Calculated properties

K2NiF4 (I4/mmm), (001) surface, 6.5 Å film by r2SCAN+rVV10 (remark: not the ground state) -> ionization potential 4.30 eV
Ca9Bi3N2 (P-3m1), neutral N vacancy, 28-atom cell by LDA -> density of states within about 0.4 eV of the Fermi energy 0.499 states/eV per atom
(112̄0) BaIrAlO₆ surface (P312, trigonal), 10.1-Å-thick slab by HSE06 -> ionization potential 6.71 eV
Mg₂Cd₄Se₅Te (P3m1, trigonal), Al_Mg (next to 3 Se and 1 Te), 1/8 substitution by HSE06 (remark: doubtful: it includes the strain energy of another functional's geometry) -> ΔE_sub 2.22 eV
Cu₂Sn₃, (0001) thin film, approx. thickness 8 Å, Ag instead of the outermost Cu by PBEsol -> ⟨dNN⟩ 2.596 Å, out-of-plane distance between the outermost atoms 7.703 Å, distance from a substituted site to the nearest host atom in the film 2.523 Å
KNbO3 (R-3), (10-11) surface, 9.1 Å film by HSE06 -> calculated lowest direct band-gap energy E_dir 5.523 eV
CsIBr₂ (R3̄m, rhombohedral) by HSE06 -> calculated lowest direct band-gap energy E_dir 3.321 eV
Y3Ru2Zn (P4/mmm) by HISS -> calculated energy band gap 0.00 eV
(101̄1) La₂CuAl₆Si₄ surface (R3̄m, rhombohedral), 7.2-Å-thick slab by r2SCAN -> workfunction 3.52 eV
ScTaCr4 (F-43m), neutral Sc vacancy, 24-atom cell, from the pure elements by TPSS (remark: doubtful: it includes the strain energy of another functional's geometry) -> formation enthalpy 5.32 eV
CaI₂ (R3̄m, rhombohedral), S_I, 1/24 substitution by rVV10 -> calculated maximum gap around the Fermi energy 2.995 eV, calculated gap between the highest occupied and lowest unoccupied levels 0.122 eV; vs experimental value: undoped CaI2 (P-3m1): band gap = 6.0 eV
beta-MoB₂ (R3̄m, rhombohedral), Pd_Mo, 7.14% Pd doping by r2SCAN+SOC -> density of states within about 0.4 eV of the Fermi energy 0.250 states/eV per atom
Ti₅VRh₆ (Immm, orthorhombic) by HISS -> calculated energy band gap 0.00 eV
(101) Mg₂Pd surface (I4/mcm, tetragonal), 8.4-Å-thick slab by MS-PBEl -> workfunction 3.75 eV
WTiMo₂S₈ (Pmm2, orthorhombic), neutral Moᵢ, supercell of 24 atoms by GFN1-xTB (tight binding) (remark: doubtful: the cells may differ in a second way, such as a distortion that only some of them made, so their differences needn't come from the stated change) -> density of states within about 0.4 eV of the Fermi energy 0.566 states/eV per atom
Al₇As₅Sb₂ (Cm, monoclinic), neutral V_As (site 3 of 3), 28-atom host supercell, chemical potentials taken from the elemental phases by HSE06 (remark: doubtful: it includes the strain energy of another functional's geometry) -> formation enthalpy 4.20 eV